Computed values

Ni4Pt3Mn (No. 123) by HSE06 (remark: not the ground state) → net magnetic moment μ 1.1 μB/atom
TiAl2MnO6 (No. 146) by PBEsol (remark: not the ground state) → net magnetic moment μ 0.5 μB/atom
CoFeLa2O6 (No. 148), -2.25% uniaxial strain along [0001], other dimensions held by HSE06 → net magnetic moment μ 0.5 μB/atom
FeCo3Si2 (Cm), Cm order with 38% unlike pairs by r2SCAN (remark: doubtful: the cell isn't fully relaxed) → net magnetic moment μ 1.0 μB/atom
RuFeNa2Se6 (No. 148) by HSE06 (remark: doubtful) → net magnetic moment μ 0.3 μB/atom
TiNiCa3O6 (No. 167), on the lattice of Ca3NiMnO6 by HSE06 → net magnetic moment μ 0.2 μB/atom
U2AsN2 (P-3m1) by HSE06 → net magnetic moment μ 0.6 μB/atom
Cu3Cr (No. 139), on the lattice of CrAl3 by mBEEF → net magnetic moment μ 0.0 μB/atom
Ni8V (No. 139) by r2SCAN → net magnetic moment μ 0.3 μB/atom
Eu2SiN2O2 (No. 164) by HSE06 → net magnetic moment μ 1.7 μB/atom
Al5Co4Mn (No. 123) by AM05 → net magnetic moment μ 0.2 μB/atom
CuMnS2 (No. 166) by r2SCAN (remark: doubtful: it relaxed to a cell whose proportions differ from the given one's by over 8%) → net magnetic moment μ 1.0 μB/atom
Co13Fe3 (Amm2) by PBEsol → net magnetic moment μ 1.8 μB/atom
C14H12CoN2O10 (No. 2), at 8 GPa by SCAN → net magnetic moment μ 0.0 μB/atom
TiCr2AlC2 (P63/mmc), at 10 GPa by PBEsol → net magnetic moment μ 0.1 μB/atom
Ru5PdGe3 (No. 38), on the lattice of PdPt5Ge3 by PBEsol → net magnetic moment μ 0.1 μB/atom
plutonium triiodide, 2D sheet by HSE06 → net magnetic moment μ 1.2 μB/atom
Ni4Pt (No. 87), +2.4% biaxial strain in the (001) plane, other dimensions held by BLYP → net magnetic moment μ 0.6 μB/atom
NiAlNa2O4 (No. 10), at 6 GPa by r²SCAN0 (remark: not the ground state) → net magnetic moment μ 0.0 μB/atom
Cu6Ni2Co3Rh (No. 139) by LDA → net magnetic moment μ 0.5 μB/atom
half-Heusler BiPtTb, on the lattice of TbPtSb by BEEF-vdW → net magnetic moment μ 2.0 μB/atom
NiCo7Al2 (No. 156), at 20 GPa by EV93 → net magnetic moment μ 1.0 μB/atom
In3Fe2 (No. 164), +2% biaxial strain in the (0001) plane, other dimensions held by AM05 → net magnetic moment μ 0.9 μB/atom
FePdOTe (No. 59), spins parallel by PBEsol → net magnetic moment μ 0.8 μB/atom
RhSeSO8 (No. 8) by PBEsol+SOC → net magnetic moment μ 0.1 μB/atom
Ga2CuIr2CrTi2 (No. 115), +1.5% uniaxial strain along [100] by PBEsol → net magnetic moment μ 0.2 μB/atom
Ag2Sb2MnSe6 (No. 5), C2 order with 67% unlike pairs by PBEsol → net magnetic moment μ 0.3 μB/atom
Ni6PtCo (No. 187) by PBEsol+SOC → net magnetic moment μ 0.7 μB/atom
vanadium dioxide(R), +3.6% shear strain between [110] and [001] by PBEsol → net magnetic moment μ 0.3 μB/atom
RuNiPd4 (Amm2) by r2SCAN → net magnetic moment μ 0.7 μB/atom
NiMnF6 (No. 148) by r2SCAN → net magnetic moment μ 0.6 μB/atom [experimental value: saturation moment per atom 0.569 μB (LiSbF6 type, 4.2 K, magnetization vs 1/H)]
Al5Fe3 (No. 65) by PBEsol → net magnetic moment μ 0.1 μB/atom